Experimentally, WSi2 (hexagonal, P6222) has a band gap of 0.4 eV (film, resistivity vs temperature). HSE06 gives hexagonal WSi2 ((10-10) plane strained biaxially by +1%) a calculated band-gap energy of 0.39 eV.

HSE06 gives Li2AgAsS4 in I-42m ((100) plane strained biaxially by +4.5%) a calculated band-gap energy of 2.53 eV.

B3LYP predicts that TiSi3O8 in C2/m has a calculated band-gap energy of 3.85 eV.

HSE06 predicts that RuCoNiAl3 in P4mm (+2% equibiaxial strain in (110), other strain components zero) has a calculated band-gap energy of 0.00 eV.